DFT results

Formula; System; Method; Remark; Reaction threshold energy from thermochemistry at 0 K [eV]
SiF(OH)2⁺ formation from gas-phase SiF2(OH)2 (e⁻ + SiF2(OH)2 → SiF(OH)2⁺ + F + 2e⁻); -; PBE0-D3(BJ)//ωB97X-D3(BJ); not checked against measurements; 14.31
loss of Cl⁻ from AlCl(NCO) on gas-phase electron attachment to leave neutral Al(NCO); -; B2GP-PLYP-D3(BJ)//ωB97X-D3(BJ); not checked against measurements; -0.45
gas-phase dissociative electron attachment e⁻ + Nb(NMe2)4 → Nb(NMe2)3 + NMe2⁻; -; r2SCAN-D4//ωB97X-D3(BJ); not checked against measurements; 2.93
gas-phase dissociative ionization e⁻ + Mo(CO)3(CNMe) → Mo(CO)3 + CNMe⁺ + 2 e⁻; CNMe: methyl isocyanide; r2SCAN-D4//ωB97X-D3(BJ); not checked against measurements; 12.96
gas-phase ion-pair formation e⁻ + GeCl3(dmp) → GeCl2(dmp)⁺ + Cl⁻ + e⁻; dmp: 3-dimethylaminopropyl; B2GP-PLYP-D3(BJ)//ωB97X-D3(BJ); not checked against measurements; 5.47
gas-phase dissociative electron attachment e⁻ + MoO2Cl(NEt2) → MoOCl(NEt2)⁻ + O; -; ωB97M-V//ωB97X-D3(BJ); not checked against measurements; 4.86
electron-attachment-induced fragmentation of vapor-phase CF3I into CF3⁻ and neutral I; -; r2SCAN-D4//ωB97X-D3(BJ); not checked against measurements; 0.68
loss of H⁻ from Ti(O)H2 on gas-phase electron attachment to leave neutral Ti(O)H; -; ωB97M-V//ωB97X-D3(BJ); not checked against measurements; 1.81
gas-phase dissociative ionization e⁻ + Ir(Me-amd)(cod) → Ir(cod) + Me-amd⁺ (rearranged) + 2 e⁻; Me-amd: N,N'-dimethylacetamidinato, cod: 1,5-cyclooctadiene; B2GP-PLYP-D3(BJ)//ωB97X-D3(BJ); not checked against measurements; 13.18
gas-phase dissociative ionization e⁻ + SnMe(OH)2 → SnMe(OH)⁺ + OH + 2 e⁻; -; PBE0-D3(BJ)//ωB97X-D3(BJ); not checked against measurements; 10.52
dissociative electron capture by In(SH) in the gas phase to form In⁻ and SH; -; CCSD(T)//ωB97X-D3(BJ); "not checked against measurements; an atom's spin-orbit lowering may be too small"; 2.89
electron-attachment-induced fragmentation of vapor-phase IrO4 into IrO3⁻ and neutral O; -; ωB97M-V//ωB97X-D3(BJ); "not checked against measurements; unsure, as CCSD(T) disagrees"; -1.36